First-principles data

TiSiC<sub>2</sub> (space group R3m), +1.6% uniaxial deformation along [0001], cell otherwise fixed
functional: PBEsol
harmonic average of the effective mass of holes over crystal directions: 1.422 m_e
strain energy: 3.367 meV atom⁻¹
σ (uniaxial, tension positive): 5.775 GPa

InGaO<sub>3</sub> (space group R3c), ε<sub>biax</sub> = +3% in the (0001) plane, all other strains zero
functional: GLLB-SC
remark: doubtful
harmonic average of the effective mass of holes over crystal directions: 1.975 m_e

MgZnCl4 (space group P2/m)
functional: PBE+D3(BJ)
harmonic average of the effective mass of holes over crystal directions: 1.394 m_e
isotropic shear modulus μ (Hill approximation): 12.39 GPa
E<sub>VRH</sub>: 31.64 GPa
Poisson's ratio ν<sub>H</sub> in the Hill approximation: 0.277

Li<sub>2</sub>Al<sub>2</sub>SiGe<sub>3</sub>O<sub>12</sub> (space group P1), uniaxial strain ε = -0.8% along [100]
functional: PBE
harmonic average of the effective mass of holes over crystal directions: 2.304 m_e
strain energy: 0.400 meV atom⁻¹
σ (uniaxial, tension positive): -1.269 GPa

HgZn<sub>5</sub>Se<sub>2</sub>Te<sub>4</sub> (space group P3m1)
functional: LDA
remark: doubtful: the gap is so narrow that the bands may be inverted
harmonic average of the effective mass of holes over crystal directions: 0.130 m_e

InAlO<sub>3</sub> (space group Cm), uniaxial strain ε = -1.5% along [001]
functional: r2SCAN
remark: doubtful
harmonic average of the effective mass of holes over crystal directions: 3.420 m_e

SnSiO<sub>3</sub> (space group P2/c)
functional: r2SCAN
harmonic average of the effective mass of holes over crystal directions: 1.254 m_e

BaCaHf<sub>2</sub>O<sub>6</sub> (space group Fm-3m)
functional: PBEsol+U
remark: doubtful
harmonic average of the effective mass of holes over crystal directions: 1.264 m_e

Ba<sub>2</sub>SnTiO<sub>6</sub> (space group P4/mmm), ε<sub>biax</sub> = +1% in the (110) plane, all other strains zero
functional: PBE
remark: doubtful
harmonic average of the effective mass of holes over crystal directions: 1.102 m_e

LaYBr3Cl3 (space group P-6), +2.25% biaxial strain in the (0001) plane
functional: PBE
remark: doubtful
harmonic average of the effective mass of holes over crystal directions: 1.065 m_e

K<sub>2</sub>Zn<sub>3</sub>P<sub>2</sub>Br<sub>2</sub> (space group Ima2), +3% shear, axes [001] and [100]
functional: PBE
harmonic average of the effective mass of holes over crystal directions: 1.145 m_e
strain energy: -0.085 meV atom⁻¹
shear stress: -0.044 GPa

LaYAlScO<sub>6</sub> (space group R3)
functional: r2SCAN
remark: doubtful
harmonic average of the effective mass of holes over crystal directions: 1.972 m_e

Pb<sub>3</sub>In<sub>2</sub>O<sub>5</sub>F<sub>2</sub> (space group I4/mmm)
functional: LDA+U
harmonic average of the effective mass of holes over crystal directions: 0.760 m_e

LaYNb2O8 (space group P2), +0.75% biaxial strain in the (100) plane
functional: PBEsol
harmonic average of the effective mass of holes over crystal directions: 1.899 m_e
strain energy: 0.933 meV atom⁻¹
average in-plane stress (σ<sub>xx</sub> + σ<sub>yy</sub>)/2 (tensile > 0): 1.812 GPa

Rb2TaNbO6 (space group Fm-3m), on the lattice of K2TaNbO6
functional: WC
remark: doubtful
harmonic average of the effective mass of holes over crystal directions: 1.395 m_e

Li<sub>5</sub>PS<sub>4</sub>Cl<sub>2</sub> (space group Amm2), biaxially strained by +0.5% in the (001) plane
functional: PBE
harmonic average of the effective mass of holes over crystal directions: 1.526 m_e
strain energy: 0.184 meV atom⁻¹
average in-plane stress (σ<sub>xx</sub> + σ<sub>yy</sub>)/2 (tensile > 0): 0.320 GPa